Calculated properties

crystal  space group  case  functional  result
MgV4O10·4H2O  P-1  (010) surface, ending in O over O and H, from the bulk band edges  r²SCAN+U  conduction band minimum below the vacuum level 4.24 eV
In6 Sc1 Y5 (100) surface  Immm  In6 Sc1 Y5 termination above In6 Sc1 Y5  DFT (r2SCAN)  work function Φ 3.65 eV